DFT results

r2SCAN+U gives FeTe$_6$O$_{13}$ [R-3] a lowest optic-mode frequency ω$_{opt}$,min of 34 cm^-1. r2SCAN predicts that the terbium cobalt silicide TbCoSi$_2$ [Cmcm] (remark: 4f levels left out) has a calculated energy gap of 0.0 eV. r2SCAN gives the (100) surface of strontium nickel phosphide SrNi$_2$P$_4$ [Fddd] (spin polarisation off) a vacuum work function of 4.0 eV. r2SCAN+U+rVV10 predicts that the vanadium molybdenum oxide V$_3$MoO$_6$ [R3] has a lowest optic-mode frequency ω$_{opt}$,min of 207 cm^-1.